A nanosheet of GST124 (GeSb₂Te₄) was studied in r2SCAN, where its conduction band minimum below the vacuum level equals 4.16 eV. rhombohedral Al₂AsP in R3m ((0001) biaxial strain, ε = +0.5%) was studied in PBEsol, where its cell volume per atom equals 21.8 Å^3/atom. Experiment gives unstrained HfO2 (phase not stated) an electronic permittivity of 4 (from refractive index squared). tetragonal hafnium oxide (HfO₂) in P4₂/nmc ((001) biaxial strain, ε = +2.25%) was studied in LDA, where its frequency of the lowest Γ-point optical mode (negative values denote imaginary frequencies) equals 42.18 1/cm and its ε∞ (isotropic average) equals 5.192. trigonal GeO₄Si in P321 (at 3 gigapascals) was studied in r2SCAN, where its relative volume change equals -6.530 %. tetragonal Mg₂N₂Sr in P4mm was studied in PBEsol, where its elastic stiffness constant C33 equals 147.0 GPa, its elastic stiffness constant C44 equals 6.92 GPa and its Poisson's ratio (Voigt–Reuss–Hill average) equals 0.326. Within PBEsol, monoclinic HfS₄Sn in Pc (keeping the HfTiS₄ lattice) is found to have a mean nearest-neighbour distance of 2.467 Å and an average of the 7 shortest interatomic distances from the Sn site of 2.655 Å. Within PBEsol, KNaAl2Te4 in I422 (-3% uniaxial strain along [001]) is found to have a strain energy of 5.606 meV atom⁻¹ and a longitudinal stress in uniaxial tension (+) or compression (−) of -2.018 GPa. Within HSE06@PBE, monoclinic Mg₂N₄SiSn in C2 (at 16 gigapascals) is found to have a calculated Eg of 3.98 eV. Sn2NCl in R-3m was studied in PET-OMAD-S (machine-learned potential), where its formation energy from the elements equals -0.05 eV per atom. Within PBEsol, NiAs-type PtSn in P6₃/mmc (under uniaxial strain of -3% in the [112̄0] direction) is found to have a frequency of the lowest Γ-point optical mode (negative values denote imaginary frequencies) of 76.15 1/cm. Within PBEsol, Sr3ZrTi2O9 in P-3m1 (+0.75% biaxial strain in the (11-20) plane) is found to have a conduction-band effective mass of 0.57 m_e. orthorhombic AlAsGaSb in Pmm2 was studied in PBE, where its compression modulus equals 54 GPa. Within MACE-MPA-0 (machine-learned potential), monoclinic N₆Nb₅Ta in C2/m is found to have a polycrystalline shear modulus in the Voigt-Reuss-Hill approximation of 159.6 GPa and a Hill-averaged Young's modulus of 422.3 GPa. Within PET-OMAD-S (machine-learned potential), HfZrC2 in P4/mmm (-4.5% uniaxial strain along [100]) (remark: without LO-TO splitting) is found to have a highest optical phonon frequency at Γ of 558 1/cm. Zr2HfSnTe8 in P2/m was studied in WC, where its cell volume per atom equals 30.3 Å^3/atom. Within PET-OMat-S+D3(BJ) (machine-learned potential), GeHf5N8 in Pm is found to have a cell volume per atom of 15.2 Å^3/atom.